First-principles data

[PBEsol] (100)-oriented NbReGe4 surface in C2/m, No. 12, 16.5-Å-thick slab: mean distance to the nearest neighbour = 2.645 Å, distance between the film's outermost nuclei = 15.46 Å, shortest distance between two atoms = 2.576 Å
[PBE] (100)-oriented Hf4PdCd surface in C2/m, No. 12, 5.9-Å-thick slab: mean distance to the nearest neighbour = 2.904 Å, distance between the film's outermost nuclei = 3.666 Å, shortest distance between two atoms = 2.885 Å
[r2SCAN] α-cristobalite SiO2 in P41212, (100) surface, 5.0 Å film: mean distance to the nearest neighbour = 1.621 Å, distance between the film's outermost nuclei = 2.119 Å, shortest distance between two atoms = 1.607 Å
[PBE] (11-20)-oriented HfWVC3 surface in P3m1, No. 156, 7.8-Å-thick slab: mean distance to the nearest neighbour = 2.050 Å, distance between the film's outermost nuclei = 6.382 Å, shortest distance between two atoms = 1.872 Å
[r2SCAN] (110)-oriented chalcopyrite CuGaS2 surface, 7.5-Å-thick slab: mean distance to the nearest neighbour = 2.231 Å, distance between the film's outermost nuclei = 6.291 Å, shortest distance between two atoms = 2.169 Å
[PBE+D3(BJ)] CdI2-type SnSe2, 2D sheet, 2-layer: mean distance to the nearest neighbour = 2.730 Å, height between the outermost atoms = 9.195 Å, mean spacing of the layers = 6.001 Å
[PBEsol] (001)-oriented cubic NbC surface, 4.4-Å-thick slab: mean distance to the nearest neighbour = 2.129 Å, distance between the film's outermost nuclei = 2.243 Å, shortest distance between two atoms = 2.129 Å
[PBEsol] (11-20)-oriented CoZnOS surface in P3m1, No. 156, 5.2-Å-thick slab: mean distance to the nearest neighbour = 1.973 Å, distance between the film's outermost nuclei = 4.131 Å, shortest distance between two atoms = 1.851 Å
[LDA] Mg3Zn2O5 in C2/m, (100) surface, 4.3 Å film: mean distance to the nearest neighbour = 1.871 Å, distance between the film's outermost nuclei = 3.209 Å, shortest distance between two atoms = 1.826 Å
[PBEsol] (010)-oriented ZrPtSi2 surface in Pmc2_1, No. 26, 13.9-Å-thick slab: mean distance to the nearest neighbour = 2.532 Å, distance between the film's outermost nuclei = 12.82 Å, shortest distance between two atoms = 2.445 Å
[PBE] ScAlO3 in C2/m, (001) surface, 11.5 Å film: mean distance to the nearest neighbour = 1.826 Å, distance between the film's outermost nuclei = 10.35 Å, shortest distance between two atoms = 1.751 Å
[PBE] (100)-oriented Ga2S2Se surface in Imm2, No. 44, 3.7-Å-thick slab: mean distance to the nearest neighbour = 2.262 Å, distance between the film's outermost nuclei = 2.573 Å, shortest distance between two atoms = 2.239 Å